Simulation summary

Task: estimate the HSEsol result for monoclinic dicalcium uranate (Ca2UO5) [P2_1/c, no. 14].
Answer: E_f -3.4 eV per atom

Q: What does HSE06+D3 give for orthorhombic HfSnO4 [Cmmm, no. 65]?
A: The E_f is -2.7 eV per atom.

Q: What does r2SCAN meta-GGA give for tetragonal YNiB4 [I4/mmm, no. 139]?
A: The E_f is -0.6 eV per atom.

Q: What does DFT (PBEsol) give for rock-salt SnAs [Fm-3m]?
A: The E_f is -0.1 eV per atom.

Q: What does r2SCAN+rVV10 give for cubic Mg4Te3Se [P-43m, no. 215]?
A: The E_f is -1.1 eV per atom.

Q: What does r2SCAN meta-GGA give for LiGd2RuO6 [P21/c]?
A: The E_f is -2.7 eV per atom.

Task: estimate the r2SCAN+rVV10 result for BaSeO4 [Pnma].
Answer: E_f -1.9 eV per atom
Measurements on it find a formation enthalpy of -1146.4 kJ/mol (single crystal, 298.15 K).

Task: estimate the r2SCAN+rVV10 result for 2H-LiTaS2.
Answer: E_f -1.5 eV per atom